Relaxed structures from a DFT study of one Re atom on free-standing monolayer 1H-WSe2 with O in place of one Se of the upper face

They can include metastable forms and reference structures, such as a clean host or a free molecule. Learned potentials proposed many of the starting structures, and made any amorphous part.

A slab (OReSe53W27, net moment 1 μB), relaxed in r2SCAN+rVV10:
82
Lattice="14.8463 8.5715 0 -14.8463 8.5715 0 0 0 17" pbc="T T F"
Se 0.216 16.913 6.365
Se 1.75 14.1 6.623
Se -1.686 14.183 6.645
Se -11.48 8.55 6.696
Se 11.449 8.596 6.667
Se -0.005 11.336 6.746
Se 4.998 14.217 6.741
Se -6.602 5.698 6.816
Se 9.876 5.717 6.794
Se -1.676 8.536 6.842
Se -8.263 8.575 6.802
Se -4.985 8.589 6.805
Se 3.341 11.312 6.768
Se -6.649 11.448 6.823
Se -3.347 11.402 6.777
Se 6.616 11.368 6.822
Se -4.94 2.897 6.876
Se 4.866 2.869 6.866
Se 3.244 5.637 6.922
Se -3.313 5.735 6.872
Se -0.05 5.662 6.947
Se 6.574 5.706 6.872
Se 1.645 8.492 6.854
Se 4.96 8.496 6.863
Se 8.269 8.579 6.868
Se 1.459 2.834 6.995
Se -1.689 2.828 7.068
W 13.458 9.066 8.092
W 0.08 15.086 8.195
W -13.23 9.263 8.339
W 3.308 15.174 8.345
W -8.27 6.65 8.449
W 1.673 12.298 8.385
W 4.944 12.332 8.443
W -1.646 12.353 8.388
W -3.239 15.261 8.371
W 6.561 3.794 8.519
W -4.994 6.716 8.49
W 8.269 6.662 8.509
W -9.936 9.492 8.468
W -6.631 9.539 8.477
W -3.332 9.537 8.475
W -0.012 9.504 8.479
W 3.305 9.475 8.498
W 6.601 9.491 8.523
W 9.93 9.571 8.523
W -4.957 12.39 8.464
W 8.215 12.371 8.507
W 3.207 3.729 8.568
W -3.418 3.921 8.614
W 1.61 6.646 8.577
W 4.925 6.621 8.554
W -1.681 6.697 8.573
W -0.134 3.938 8.793
O 0.185 16.769 9.305
Se 1.64 14.238 9.988
Se -1.553 14.307 9.986
Re -0.653 1.44 10.089
Se -6.652 5.731 10.146
Se -11.609 8.451 10.076
Se -8.286 8.55 10.128
Se 11.816 8.673 10.085
Se -0.001 11.44 10.083
Se 3.288 11.41 10.115
Se -3.285 11.465 10.109
Se -4.85 14.323 10.107
Se 4.907 14.257 10.076
Se 3.263 5.65 10.227
Se 6.617 5.695 10.189
Se -3.417 5.872 10.228
Se 4.944 8.543 10.193
Se -4.994 8.623 10.151
Se -1.684 8.644 10.174
Se 1.64 8.597 10.182
Se 8.295 8.562 10.18
Se -9.938 11.363 10.18
Se -6.6 11.439 10.151
Se 6.559 11.416 10.16
Se 9.823 11.438 10.219
Se 1.538 2.63 10.292
Se -0.03 5.876 10.336
Se -1.879 3.383 10.635

A slab (OReSe53W27, net moment 1 μB), relaxed in r2SCAN+rVV10:
82
Lattice="14.8463 8.5715 0 -14.8463 8.5715 0 0 0 17" pbc="T T F"
Se -0.001 0.342 6.433
Se -1.714 2.975 6.775
Se 1.712 2.975 6.775
Se -6.628 5.709 6.922
Se 6.626 5.709 6.922
Se -3.336 5.754 6.887
Se -0.001 5.785 6.852
Se 3.333 5.754 6.887
Se -11.535 8.533 6.863
Se 11.533 8.533 6.863
Se -8.266 8.567 6.93
Se -4.974 8.574 6.933
Se -1.662 8.586 6.939
Se 1.66 8.586 6.939
Se 4.971 8.574 6.933
Se 8.263 8.567 6.93
Se -9.87 11.426 6.893
Se -6.578 11.426 6.948
Se 6.575 11.426 6.948
Se 9.867 11.426 6.893
Se -3.285 11.413 6.98
Se -0.001 11.391 7.018
Se 3.283 11.413 6.98
Se -1.612 14.206 7.024
Se 1.609 14.206 7.024
Se -4.916 14.27 6.954
Se 4.913 14.27 6.954
W -0.001 15.715 8.21
W -1.59 1.044 8.352
W 1.587 1.044 8.352
W -3.317 3.834 8.527
W -0.001 3.844 8.452
W 3.314 3.834 8.527
W -8.268 6.661 8.596
W -4.973 6.661 8.584
W -1.663 6.659 8.559
W 1.661 6.659 8.559
W 4.971 6.661 8.584
W 8.265 6.661 8.596
W -9.946 9.527 8.561
W -6.621 9.515 8.604
W -3.331 9.494 8.619
W -0.001 9.479 8.637
W 3.328 9.494 8.619
W 6.619 9.515 8.604
W 9.943 9.527 8.561
W -8.247 12.375 8.588
W -4.939 12.372 8.632
W 4.936 12.372 8.632
W 8.244 12.375 8.588
W -3.269 15.224 8.614
W 3.266 15.225 8.614
W -1.648 12.254 8.714
W 1.646 12.255 8.714
O -0.001 0.295 9.407
Se -1.612 2.845 10.118
Se 1.609 2.845 10.118
Se -4.918 2.855 10.226
Se 4.916 2.855 10.226
Se -3.305 5.696 10.227
Se -0.001 5.677 10.19
Se 3.302 5.696 10.227
Se -11.715 8.619 10.175
Se -8.308 8.578 10.25
Se 8.306 8.578 10.25
Se 11.713 8.619 10.175
Se -9.898 5.732 10.276
Se -6.611 5.704 10.256
Se 6.608 5.704 10.256
Se 9.896 5.732 10.276
Se -4.989 8.538 10.272
Se -1.673 8.51 10.27
Se 1.67 8.51 10.27
Se 4.987 8.538 10.272
Se -3.358 11.338 10.33
Se 3.355 11.338 10.33
Se -6.62 11.42 10.272
Se 6.618 11.42 10.273
Se -0.001 11.313 10.362
Re -0.001 15.494 10.46
Se -1.867 14.069 10.567
Se 1.864 14.069 10.567

A slab (OReSe53W27, net moment 1 μB), relaxed in r2SCAN+rVV10:
82
Lattice="14.8463 8.5715 0 -14.8463 8.5715 0 0 0 17" pbc="T T F"
Se -0.234 16.942 6.365
Se -1.768 14.13 6.623
Se 1.668 14.212 6.645
Se 9.83 5.675 6.741
Se -11.468 8.625 6.667
Se 11.461 8.579 6.696
Se -0.014 11.365 6.745
Se -9.895 5.746 6.794
Se 6.583 5.727 6.815
Se 1.657 8.565 6.841
Se 4.967 8.618 6.804
Se 8.244 8.604 6.801
Se -3.359 11.342 6.768
Se -6.634 11.397 6.822
Se 3.328 11.431 6.776
Se 6.631 11.477 6.822
Se -4.884 2.899 6.866
Se 4.921 2.925 6.876
Se -6.592 5.735 6.872
Se -3.263 5.666 6.922
Se 0.031 5.691 6.947
Se 3.294 5.764 6.872
Se -4.978 8.526 6.862
Se -1.663 8.522 6.854
Se -8.287 8.608 6.868
Se -1.478 2.863 6.994
Se 1.671 2.857 7.067
W -13.476 9.096 8.092
W -0.099 15.116 8.194
W 13.211 9.291 8.339
W -3.326 15.203 8.345
W -11.626 6.719 8.371
W 8.251 6.68 8.448
W -1.692 12.327 8.385
W -4.962 12.361 8.442
W 1.628 12.382 8.388
W -6.58 3.823 8.519
W 6.613 3.829 8.507
W -8.288 6.692 8.509
W 4.976 6.745 8.489
W -6.619 9.52 8.523
W -3.324 9.504 8.497
W -0.007 9.533 8.478
W 9.917 9.522 8.467
W -9.949 9.6 8.523
W 3.314 9.566 8.474
W 6.613 9.568 8.476
W 4.939 12.42 8.463
W -3.226 3.758 8.568
W 3.399 3.95 8.613
W -4.943 6.65 8.554
W -1.629 6.675 8.577
W 1.662 6.726 8.572
W 0.115 3.967 8.792
O -0.203 16.798 9.304
Se -1.659 14.267 9.987
Se 1.535 14.336 9.986
Re 0.635 1.47 10.089
Se -10.015 5.78 10.107
Se 6.634 5.76 10.145
Se 11.591 8.48 10.075
Se 8.267 8.579 10.127
Se -11.835 8.702 10.086
Se -3.306 11.439 10.115
Se -0.018 11.469 10.083
Se 3.266 11.493 10.108
Se -4.926 14.286 10.075
Se 5.004 2.896 10.218
Se -6.636 5.724 10.189
Se -3.282 5.679 10.227
Se 3.398 5.901 10.227
Se -8.313 8.591 10.18
Se -4.963 8.573 10.192
Se -1.658 8.626 10.181
Se 1.666 8.673 10.173
Se 4.976 8.651 10.15
Se -6.577 11.445 10.16
Se 9.92 11.392 10.179
Se 6.582 11.468 10.151
Se -1.557 2.659 10.292
Se 0.011 5.905 10.336
Se 1.86 3.413 10.635

A slab (OReSe53W27, net moment 1 μB), relaxed in r2SCAN+rVV10:
82
Lattice="14.8463 8.5715 0 -14.8463 8.5715 0 0 0 17" pbc="T T F"
Se -0.008 0.218 6.579
Se -2.039 14.105 6.673
Se 2.024 14.106 6.674
Se -1.697 2.915 6.875
Se 1.682 2.915 6.875
Se -0.008 5.739 6.917
Se -11.546 8.574 6.948
Se -1.678 8.558 6.929
Se 1.663 8.558 6.929
Se 11.531 8.574 6.947
Se -3.381 11.356 6.935
Se -0.008 11.395 6.903
Se 3.366 11.356 6.936
Se -9.828 5.71 6.988
Se -6.599 5.7 6.987
Se -3.327 5.723 6.951
Se 3.311 5.723 6.951
Se 6.583 5.7 6.986
Se 9.812 5.71 6.987
Se -4.993 8.548 6.976
Se 4.977 8.548 6.976
Se -8.263 8.564 6.988
Se 8.247 8.564 6.987
Se -9.895 11.421 6.972
Se -6.634 11.409 6.981
Se 6.618 11.41 6.981
Se 9.88 11.421 6.971
Re -0.008 15.08 7.355
W -1.605 1.018 8.5
W 1.589 1.018 8.5
W -1.706 12.347 8.54
W 1.691 12.346 8.54
W -3.299 3.817 8.61
W -0.008 3.812 8.55
W 3.283 3.818 8.61
W -4.957 6.653 8.646
W -1.66 6.664 8.601
W 1.645 6.664 8.601
W 4.941 6.653 8.646
W -9.927 9.519 8.639
W -3.325 9.492 8.618
W -0.008 9.503 8.575
W 3.309 9.492 8.618
W 9.911 9.519 8.638
W -4.98 12.358 8.634
W 4.965 12.358 8.635
W -3.32 15.218 8.609
W 3.304 15.218 8.61
W 6.58 3.799 8.654
W -8.228 6.664 8.662
W 8.212 6.664 8.662
W -6.625 9.514 8.656
W 6.609 9.514 8.656
W 8.251 12.371 8.654
W -0.009 15.551 9.535
O -0.008 0.322 9.6
Se -1.624 2.839 10.235
Se 1.608 2.839 10.235
Se -0.008 5.693 10.248
Se -11.664 8.586 10.238
Se 11.648 8.585 10.237
Se -0.008 11.434 10.187
Se -4.924 2.851 10.3
Se 4.909 2.852 10.3
Se -9.895 5.713 10.292
Se -6.589 5.701 10.328
Se -3.283 5.706 10.29
Se 3.268 5.707 10.291
Se 6.574 5.701 10.328
Se 9.879 5.712 10.291
Se -8.285 8.573 10.325
Se -4.959 8.559 10.309
Se -1.643 8.563 10.267
Se 1.627 8.563 10.267
Se 4.943 8.559 10.309
Se 8.269 8.573 10.324
Se -6.614 11.419 10.321
Se -3.302 11.397 10.263
Se 3.286 11.398 10.264
Se 6.599 11.419 10.321
Se -1.805 14.15 10.42
Se 1.787 14.151 10.421

A slab (OReSe53W27, net moment 1 μB), relaxed in r2SCAN+rVV10:
82
Lattice="14.8463 8.5715 0 -14.8463 8.5715 0 0 0 17" pbc="T T F"
Re 0.136 3.607 6.289
Se 2.159 2.614 6.857
Se -0.028 17.101 6.976
Se -1.926 2.743 7.149
Se -0.023 5.848 7.199
Se -11.479 8.47 7.232
Se -3.343 5.707 7.338
Se 3.321 5.718 7.267
Se 6.62 5.701 7.347
Se -8.217 8.534 7.346
Se 11.496 8.526 7.275
Se 1.657 8.587 7.332
Se -9.76 11.402 7.291
Se -0.009 11.4 7.334
Se -1.653 14.244 7.28
Se 1.64 14.239 7.272
Se 4.971 14.24 7.337
Se -4.964 14.251 7.337
Se -6.609 5.692 7.382
Se -4.954 8.554 7.385
Se -1.684 8.567 7.366
Se 4.955 8.569 7.353
Se 8.237 8.557 7.356
Se -6.565 11.401 7.367
Se -3.301 11.411 7.361
Se 3.297 11.416 7.35
Se 6.584 11.407 7.376
Se 9.831 11.426 7.364
W -13.28 9.429 8.721
W 13.286 9.428 8.814
W -0.002 15.344 8.837
W -0.14 3.833 8.855
W 3.349 3.775 8.865
W 1.664 6.638 8.945
W 3.282 15.208 8.947
W -3.34 3.805 9.009
W -8.266 6.648 9.029
W -4.957 6.644 9.043
W -1.696 6.635 9.011
W 4.944 6.641 8.987
W 8.258 6.652 9.019
W -9.907 9.5 8.952
W -6.605 9.505 9.041
W -3.307 9.523 9.044
W -0.005 9.505 9.009
W 3.295 9.514 9.015
W 6.597 9.502 9.036
W 9.907 9.506 9
W -8.218 12.365 9.017
W -4.935 12.372 9.032
W -1.636 12.38 8.998
W 1.627 12.378 8.99
W 4.931 12.365 9.03
W -3.287 15.219 8.957
W 8.218 12.362 9.051
O 0.021 0.015 9.814
Se 1.558 2.779 10.366
Se -11.691 8.594 10.535
Se -1.619 2.736 10.555
Se 3.275 5.629 10.596
Se 0.002 5.658 10.602
Se 11.667 8.567 10.589
Se -9.938 11.401 10.616
Se -1.574 14.368 10.597
Se 1.573 14.365 10.592
Se -6.621 5.703 10.711
Se -3.299 5.677 10.7
Se 6.591 5.702 10.676
Se -1.647 8.543 10.683
Se 1.644 8.519 10.654
Se 4.933 8.532 10.679
Se -8.302 8.566 10.677
Se -4.956 8.557 10.711
Se 8.275 8.553 10.687
Se -6.592 11.419 10.702
Se -3.272 11.446 10.696
Se 0 11.424 10.669
Se 3.262 11.428 10.681
Se 6.569 11.405 10.711
Se 9.898 11.394 10.688
Se -4.911 14.296 10.673
Se 4.894 14.292 10.674

A slab (OReSe53W27, net moment 1 μB), relaxed in r2SCAN+rVV10:
82
Lattice="14.8463 8.5715 0 -14.8463 8.5715 0 0 0 17" pbc="T T F"
Se 0.035 0.151 6.396
Se 1.711 14.213 6.542
Se -1.666 2.879 6.613
Se 1.697 2.949 6.555
Se 4.983 2.889 6.625
Se 0.006 5.756 6.638
Se 3.319 5.767 6.647
Se -11.49 8.587 6.552
Se -8.22 8.561 6.63
Se 4.998 14.255 6.615
Se -6.573 5.677 6.66
Se -3.289 5.694 6.679
Se 6.621 5.734 6.714
Se -4.944 8.554 6.671
Se -1.643 8.59 6.695
Se 1.647 8.613 6.687
Se 4.967 8.594 6.702
Se -6.582 11.433 6.709
Se 3.277 11.433 6.707
Se 6.619 11.399 6.695
Se 9.922 11.367 6.718
Se 8.295 8.55 6.762
Se -3.313 11.445 6.781
Se -0.07 11.47 6.767
Se -4.924 14.272 6.812
Se 11.608 8.444 6.913
Se -1.646 14.32 6.999
W 0.287 15.526 8.143
W 1.666 1.022 8.152
W -11.518 6.656 8.238
W -1.466 1.044 8.314
W 0.015 3.823 8.269
W 3.315 3.836 8.281
W 6.584 3.802 8.348
W -4.948 6.642 8.334
W -8.239 6.654 8.301
W -1.638 6.664 8.334
W 1.656 6.683 8.322
W -9.891 9.534 8.264
W -6.61 9.494 8.335
W 4.961 12.392 8.332
W -3.265 3.786 8.353
W 8.231 6.642 8.437
W 4.939 6.682 8.353
W -3.323 9.477 8.369
W 0.005 9.53 8.38
W 3.302 9.532 8.365
W 6.61 9.518 8.388
W 9.918 9.515 8.434
W 1.63 12.431 8.367
W 8.264 12.368 8.354
W -1.709 12.309 8.522
W -5.003 12.355 8.452
W -3.446 15.085 8.701
O 0.194 0.226 9.3
Se 1.663 2.836 9.91
Se -11.593 8.596 9.872
Se 4.915 2.836 9.966
Se -4.929 2.885 10.043
Se -1.56 2.877 10.016
Se -9.908 5.744 9.963
Se -6.608 5.712 9.995
Se -3.283 5.703 10.001
Se 0.02 5.698 9.972
Se 3.283 5.704 9.988
Se 6.527 5.69 10.042
Se -4.984 8.517 10.014
Se -1.645 8.54 10.026
Se -8.29 8.554 9.966
Se 1.659 8.561 10.024
Se 4.94 8.577 10.036
Se -6.679 11.358 10.044
Se 6.597 11.447 10.022
Se 3.302 11.465 10.009
Se 1.653 14.405 9.959
Re -1.178 15.936 10.035
Se 8.238 8.576 10.086
Se -3.402 11.276 10.099
Se 0.037 11.418 10.08
Se 9.685 5.61 10.229
Se 11.576 8.657 10.179
Se -2.07 13.849 10.604

A slab (OReSe53W27, net moment 3 μB), relaxed in r2SCAN+rVV10:
82
Lattice="14.8463 8.5715 0 -14.8463 8.5715 0 0 0 17" pbc="T T F"
Se 1.926 14.122 6.438
Se 0.007 0.087 6.662
Se -1.665 2.909 6.791
Se 1.665 2.918 6.787
Se 4.961 2.874 6.824
Se -9.839 5.704 6.798
Se -6.586 5.675 6.848
Se 3.325 5.747 6.82
Se 0.008 5.752 6.807
Se -4.98 8.545 6.833
Se -11.555 8.635 6.754
Se -8.253 8.561 6.822
Se -1.661 8.563 6.814
Se 1.677 8.582 6.811
Se -0.046 11.403 6.795
Se 3.334 11.383 6.808
Se -1.825 14.177 6.772
Se -3.31 5.704 6.85
Se 6.619 5.727 6.88
Se 9.888 5.713 6.922
Se 5.002 8.576 6.861
Se 8.326 8.57 6.928
Se -6.611 11.423 6.857
Se -3.355 11.391 6.861
Se 6.64 11.4 6.865
Se 9.929 11.37 6.909
Se 11.667 8.505 7.048
W 0.159 15.065 7.921
W 1.609 1.013 8.421
W 1.631 12.415 8.383
W 3.257 15.256 8.356
W -3.272 3.815 8.535
W 3.305 3.841 8.477
W -0.004 3.852 8.471
W -8.243 6.662 8.494
W -4.963 6.654 8.512
W -1.644 6.675 8.489
W 1.664 6.688 8.481
W 4.951 6.676 8.522
W -9.922 9.52 8.468
W -6.626 9.505 8.507
W -3.325 9.476 8.495
W 0.008 9.513 8.468
W 3.316 9.518 8.499
W -1.696 12.325 8.519
W -8.259 12.372 8.521
W 4.954 12.379 8.478
W 8.266 12.366 8.543
W -1.476 1.158 8.568
W 8.244 6.659 8.581
W 6.631 9.519 8.555
W 9.969 9.503 8.609
W -4.991 12.357 8.554
W -3.341 15.072 8.714
O 0.07 0.546 9.73
Re -0.828 15.924 9.77
Se 1.483 14.425 9.977
Se 1.658 2.884 10.121
Se 0.02 5.745 10.147
Se -11.64 8.565 10.073
Se 0.032 11.429 10.108
Se 3.254 11.476 10.11
Se 4.874 14.318 10.096
Se 4.916 2.839 10.152
Se -4.916 2.869 10.226
Se -1.598 2.98 10.245
Se -6.614 5.713 10.186
Se -3.292 5.74 10.174
Se 3.288 5.724 10.164
Se 6.559 5.697 10.206
Se -4.976 8.548 10.174
Se -8.296 8.559 10.159
Se -1.636 8.571 10.152
Se 1.653 8.584 10.153
Se 4.947 8.582 10.193
Se 8.276 8.573 10.249
Se -3.342 11.325 10.176
Se -6.643 11.384 10.198
Se 6.581 11.447 10.192
Se 11.713 8.57 10.292
Se -5.068 14.214 10.296
Se -1.974 13.935 10.562

A slab (OReSe53W27, net moment 3 μB), relaxed in r2SCAN+rVV10:
82
Lattice="14.8463 8.5715 0 -14.8463 8.5715 0 0 0 17" pbc="T T F"
Se -0.018 0.215 6.63
Se 1.65 3.095 6.741
Se -1.692 3.069 6.757
Se 5.132 14.147 6.838
Se -5.152 14.158 6.843
Se 6.53 5.675 6.948
Se -3.331 5.765 6.927
Se -0.022 5.85 6.887
Se 3.297 5.772 6.923
Se -11.634 8.498 6.944
Se -8.302 8.517 6.945
Se 8.26 8.519 6.94
Se 11.565 8.514 6.946
Se -5.002 8.56 6.945
Se -1.692 8.612 6.94
Se 1.655 8.611 6.941
Se 4.968 8.558 6.944
Se -9.947 11.39 6.923
Se -6.69 11.352 6.95
Se -3.38 11.393 6.95
Se -0.014 11.411 6.928
Se 9.907 11.397 6.922
Se -1.806 14.182 6.89
Se 1.791 14.16 6.877
Se -6.561 5.676 6.95
Se 6.659 11.349 6.952
Se 3.353 11.384 6.952
W -1.566 1.292 8.444
W 1.531 1.333 8.435
W -0.021 3.924 8.513
Re -1.21 15.937 8.469
W 1.239 15.962 8.472
W -3.29 3.834 8.569
W 3.252 3.844 8.564
W -8.226 6.598 8.613
W 8.197 6.603 8.61
W -4.959 6.67 8.617
W -1.675 6.709 8.589
W 1.638 6.708 8.587
W 4.926 6.669 8.615
W -9.969 9.484 8.582
W -6.667 9.464 8.621
W -3.367 9.511 8.616
W -0.019 9.535 8.606
W 3.334 9.505 8.618
W 6.631 9.461 8.623
W 9.914 9.497 8.584
W -8.326 12.333 8.61
W -5.067 12.337 8.612
W -1.677 12.303 8.597
W 1.651 12.29 8.599
W 5.04 12.33 8.616
W 8.291 12.336 8.614
W 3.589 14.948 8.574
W -3.594 14.973 8.567
O -0.003 0.342 9.501
Se -11.776 8.502 10.114
Se 11.707 8.513 10.112
Se -0.02 5.775 10.239
Se 1.701 14.234 10.232
Se -1.72 14.257 10.217
Se 4.85 2.808 10.251
Se -1.616 2.952 10.264
Se 1.579 2.972 10.268
Se -6.563 5.674 10.285
Se -3.301 5.723 10.261
Se 3.267 5.726 10.26
Se 6.534 5.671 10.28
Se -8.341 8.525 10.27
Se 8.301 8.522 10.275
Se -4.998 8.556 10.297
Se -1.682 8.589 10.27
Se 1.645 8.586 10.269
Se 4.964 8.551 10.298
Se -6.693 11.362 10.285
Se -3.362 11.411 10.271
Se -0.015 11.416 10.278
Se 3.335 11.4 10.273
Se 6.663 11.357 10.29
Se 9.955 11.384 10.259
Se -5.106 14.182 10.353
Se 5.088 14.17 10.37

A slab (OReSe53W27, net moment 3 μB), relaxed in r2SCAN+rVV10:
82
Lattice="14.8463 8.5715 0 -14.8463 8.5715 0 0 0 17" pbc="T T F"
Se 0.214 0.62 6.445
Se -2.066 13.753 6.582
Se 11.688 8.518 6.777
Se -4.933 2.857 6.95
Se -1.646 3.057 6.853
Se 8.263 8.552 6.948
Se -5.123 14.153 6.872
Se 1.766 3.034 6.975
Se -6.622 5.706 7.033
Se -3.317 5.747 7.031
Se 6.559 5.693 7.025
Se 0.022 5.793 7.019
Se 3.325 5.76 7.047
Se -11.507 8.602 7.012
Se 1.662 8.574 7.044
Se 4.952 8.582 7.021
Se -3.404 11.235 7.026
Se -6.651 11.356 7.047
Se -0.004 11.351 7.015
Se 6.577 11.44 7.008
Se 3.254 11.459 7.047
Se -4.99 8.519 7.073
Se -1.665 8.548 7.066
Se -8.263 8.556 7.062
Se -9.883 11.429 7.058
Se 4.87 14.318 7.062
Re -0.923 15.763 7.122
Se 1.371 14.406 7.159
W -1.435 1.127 8.374
W -3.385 15.028 8.403
W 9.995 9.477 8.545
W 1.683 1.088 8.561
W -3.27 3.795 8.631
W 0.018 3.855 8.625
W 8.26 6.641 8.627
W -1.709 12.21 8.633
W 3.337 3.863 8.721
W -4.974 6.627 8.723
W -11.631 6.726 8.736
W -8.269 6.651 8.713
W -1.649 6.652 8.713
W 1.67 6.685 8.717
W 4.963 6.691 8.708
W -9.904 9.526 8.727
W -6.625 9.483 8.743
W 0.005 9.493 8.719
W 3.31 9.532 8.699
W 6.633 9.519 8.651
W -4.99 12.336 8.665
W -8.25 12.374 8.718
W 1.566 12.372 8.711
W 4.925 12.393 8.694
W 8.262 12.35 8.657
W -3.342 9.447 8.75
W 0.167 15.547 9.107
O 0.1 0.268 9.603
Se 11.786 8.481 10.013
Se -1.678 14.247 10.208
Se -1.595 2.789 10.261
Se 1.638 2.882 10.324
Se 8.365 8.571 10.256
Se 9.953 11.328 10.262
Se 6.614 11.413 10.326
Se -4.908 14.288 10.275
Se 4.957 2.866 10.396
Se -6.618 5.646 10.366
Se -3.298 5.648 10.355
Se 0.012 5.698 10.359
Se 6.639 5.739 10.351
Se 3.326 5.75 10.396
Se -8.28 8.538 10.402
Se -4.984 8.509 10.418
Se -1.646 8.531 10.398
Se -11.639 8.643 10.358
Se 1.675 8.578 10.385
Se 4.998 8.603 10.353
Se -6.603 11.417 10.382
Se -3.342 11.39 10.369
Se -0.052 11.398 10.369
Se 3.278 11.435 10.354
Se 4.908 14.301 10.361
Se 1.739 14.208 10.555

A slab (OReSe53W27, net moment 3 μB), relaxed in r2SCAN+rVV10:
82
Lattice="14.8463 8.5715 0 -14.8463 8.5715 0 0 0 17" pbc="T T F"
Se -0.001 0.223 6.578
Se -2.032 14.113 6.674
Se 2.032 14.112 6.671
Se -1.69 2.921 6.874
Se 1.688 2.922 6.874
Se -0.001 5.746 6.916
Se -11.54 8.58 6.947
Se -1.672 8.565 6.929
Se 1.669 8.565 6.928
Se 11.537 8.581 6.947
Se -3.374 11.363 6.935
Se -0.001 11.403 6.903
Se 3.373 11.363 6.935
Se -9.821 5.716 6.987
Se -6.592 5.707 6.986
Se -3.32 5.729 6.95
Se 3.318 5.729 6.95
Se 6.59 5.707 6.986
Se 9.819 5.717 6.987
Se -8.256 8.571 6.986
Se -4.986 8.554 6.975
Se 4.984 8.554 6.975
Se 8.254 8.57 6.987
Se -9.889 11.428 6.971
Se -6.627 11.416 6.98
Se 6.625 11.416 6.98
Se 9.887 11.428 6.971
Re 0.001 15.086 7.357
W -1.598 1.024 8.5
W 1.595 1.024 8.499
W -0.001 3.819 8.549
W -1.7 12.354 8.539
W 1.698 12.354 8.539
W -3.292 3.824 8.61
W 3.29 3.824 8.609
W -4.95 6.66 8.646
W -1.653 6.671 8.6
W 1.651 6.67 8.6
W 4.947 6.66 8.645
W -9.921 9.526 8.637
W -3.318 9.499 8.618
W -0.001 9.51 8.575
W 3.316 9.498 8.617
W 9.918 9.526 8.638
W -4.974 12.365 8.634
W 4.972 12.364 8.634
W -3.313 15.225 8.609
W 3.31 15.224 8.609
W -6.589 3.806 8.654
W 6.587 3.806 8.653
W -8.221 6.671 8.661
W 8.219 6.671 8.661
W -6.619 9.521 8.655
W 6.616 9.521 8.655
W 0.001 15.558 9.536
O -0.002 0.328 9.6
Se -1.617 2.845 10.234
Se 1.614 2.845 10.235
Se -0.001 5.7 10.248
Se -11.658 8.592 10.237
Se 11.655 8.593 10.237
Se -0.001 11.442 10.186
Se -4.918 2.858 10.3
Se 4.915 2.858 10.299
Se -9.888 5.719 10.29
Se -6.582 5.708 10.328
Se -3.277 5.713 10.29
Se 3.274 5.713 10.29
Se 6.58 5.707 10.327
Se 9.886 5.719 10.291
Se -8.279 8.58 10.323
Se -4.952 8.566 10.308
Se -1.637 8.57 10.267
Se 1.634 8.57 10.267
Se 4.95 8.565 10.308
Se 8.276 8.58 10.324
Se -6.608 11.426 10.32
Se -3.296 11.404 10.263
Se 3.293 11.404 10.263
Se 6.606 11.426 10.32
Se -1.798 14.158 10.42
Se 1.797 14.157 10.422

A slab (OReSe53W27, net moment 3 μB), relaxed in r2SCAN+rVV10:
82
Lattice="14.8463 8.5715 0 -14.8463 8.5715 0 0 0 17" pbc="T T F"
Se -11.012 8.474 6.415
Se 14.41 8.474 6.603
Se -9.702 5.621 6.832
Se 4.975 2.929 6.947
Se -8.082 8.568 6.949
Se 11.354 8.555 6.899
Se 0.001 11.475 6.944
Se 3.302 11.48 6.935
Se -1.768 14.227 6.881
Se 1.641 14.491 6.858
Se -4.917 2.875 7.025
Se -6.498 5.701 6.998
Se 0.015 5.712 7.016
Se 3.269 5.713 6.997
Se 6.579 5.73 6.982
Se 9.83 5.691 6.963
Se -4.892 8.554 7.012
Se -1.636 8.576 7.011
Se 1.646 8.587 6.992
Se 4.931 8.594 6.969
Se 8.197 8.577 6.985
Se -6.575 11.419 6.981
Se -3.306 11.412 6.989
Se 6.647 11.418 6.985
Se -1.614 2.872 7.091
Se -3.251 5.69 7.056
Se 1.663 2.618 7.297
W -13.076 8.542 7.699
W -11.284 6.649 8.436
W -9.827 9.538 8.504
W -0.24 15.308 8.504
W -8.196 6.642 8.606
W 4.926 6.698 8.645
W 8.217 6.672 8.649
W 11.477 6.659 8.606
W 12.974 9.373 8.602
W 0.009 9.582 8.641
W 3.298 9.583 8.624
W -8.225 12.382 8.638
W -4.953 12.379 8.65
W -1.657 12.413 8.625
W 4.976 12.409 8.607
W 1.649 12.49 8.566
W -6.572 3.811 8.676
W -3.278 3.787 8.722
W 3.399 3.863 8.711
W -4.9 6.67 8.699
W -1.611 6.688 8.703
W 1.645 6.687 8.685
W -6.54 9.524 8.666
W -3.28 9.532 8.678
W 6.573 9.531 8.652
W 9.838 9.52 8.665
W 0.05 3.937 8.795
Re 0.629 1.319 9.369
O 14.32 8.386 9.777
Se -11.737 8.658 9.914
Se 1.648 14.496 10.085
Se -9.87 5.741 10.287
Se -6.583 5.726 10.331
Se 6.578 5.719 10.308
Se 9.867 5.71 10.307
Se 11.432 8.515 10.348
Se -8.27 8.571 10.257
Se -1.613 8.63 10.339
Se 1.663 8.644 10.305
Se 4.916 8.613 10.31
Se 8.193 8.568 10.329
Se -9.846 11.377 10.284
Se -6.587 11.435 10.325
Se 6.582 11.444 10.31
Se -3.282 11.458 10.317
Se 0.046 11.53 10.267
Se 3.267 11.53 10.252
Se -1.686 14.32 10.299
Se -1.592 2.747 10.374
Se -3.26 5.71 10.375
Se 0.012 5.823 10.427
Se 3.331 5.781 10.354
Se -4.919 8.582 10.359
Se 9.892 11.415 10.362
Se 1.762 3.118 10.585
